1. Cd4AgAl3 in P4/mmm: AM05 formation energy from the elements 0.1 eV atom⁻¹